With r2SCAN+rVV10, we obtain for a free-standing (110) film of 8 cation layers cut from monoclinic (P21/c) ZrO2 (with 3 HCl taken up on each face per 39 Å² cell) (remark: not checked against measurements; sensitive to the arrangement of H; the k-mesh can miss a band edge) an ionisation energy (mean of both faces) of 8.17 eV, an electron affinity (mean of both faces) of 4.49 eV and a calculated band gap (counting any surface states) of 3.69 eV.
With HSE06 on r2SCAN+rVV10 geometries, we obtain for a freestanding HfO2 membrane with (001) faces and 3 cation layers, derived from the polar oIII polymorph (Pca2_1) (2 adsorbed H2O per face in a 26 Å² cell, negative face given 1 H⁺ taken from the positive face, polar direction c) (remark: not checked against measurements; sensitive to the arrangement of H; the k-mesh can miss a band edge) an ionisation energy (polarization's positive face) of 6.80 eV, an ionisation energy (polarization's negative face) of 6.26 eV, an electron affinity (polarization's positive face) of 1.21 eV, an electron affinity (polarization's negative face) of 0.67 eV and a calculated band gap (counting any surface states) of 5.59 eV.
Calculations on a free-standing (001) film of 2 cation layers cut from tetragonal (P42/nmc) Hf0.5Zr0.5O2 (indexed on a 3.6 × 3.6 × 5.2 Å cell, Hf and Zr in alternate planes, with 2 × (O replaced by 2 F) on each face per 26 Å² cell) with HSE06 on r2SCAN+rVV10 geometries (remark: not checked against measurements; the film left that phase as it relaxed, and what it became depends on the search; the k-mesh can miss a band edge) yield an ionisation energy (mean of both faces) of 8.90 eV, an electron affinity (mean of both faces) of 2.83 eV and a calculated band gap (counting any surface states) of 6.07 eV.